Simulation summary

[PET-OMAD-S+D3(BJ) (machine-learned potential)] SbSeCl [Cm, monoclinic]: E − E(P21/m ordering) = -1.025 meV per atom
[PET-OMat-S (machine-learned potential)] CdSnSTe [Pm, monoclinic]: E − E(P21/m ordering) = -2.539 meV per atom
[WC] SnPTe3 [Pm, monoclinic], Pm order with 50% unlike pairs (remark: doubtful: it includes the strain energy of another functional's geometry): E − E(P21/m ordering) = 19.21 meV per atom
[revPBE0] TeAsI [Pm, monoclinic], Pm order with 67% unlike pairs (remark: doubtful: it includes the strain energy of another functional's geometry): E − E(P21/m ordering) = 171.5 meV per atom